Q: What does r2SCAN+rVV10+SOC give for Pd_S point defect in suspended monolayer 1T-SnS₂ (remark: the same atoms are lower as another defect; such values missed their lab check)?
A: The ε(+1/+2) − E_v is -0.08 eV, the E_c − ε(+1/+2) is 2.04 eV and the ε(+2/+1) − E_vac is -7.19 eV.

Task: estimate the transition-state theory on optB88-vdW//r2SCAN+rVV10 (no better than guessing on published processes) result for the initial uptake of (1-ethyl-1,4-cyclohexadiene)(ethylbenzene)ruthenium after the inhibitor trimethoxy(propyl)silane (100 Pa; a full layer wherever it stays) on adsorbate-free TiN(100) paired with non-crystalline SiO₂ bearing 4.1 OH per square nanometre (precursor partial pressure 10 Pa) (remark: r2SCAN+rVV10 missed its lab check on sticking probabilities; first steps on ideal surfaces, not a film's selectivity; one patch of a glass that a learned potential made; the reference surface relaxed to a lower form; the slab has a lower form; this approach missed its lab check on selectivity; uptake on SiO2 is rough; uptake on TiN(100) may be too low).
Answer: orders of magnitude in uptake-rate ratio, TiN(100) over SiO₂, at 150 °C -23.4, orders of magnitude in uptake-rate ratio, TiN(100) over SiO₂, at 250 °C 21.2 and orders of magnitude in uptake-rate ratio, TiN(100) over SiO₂, at 350 °C 17.9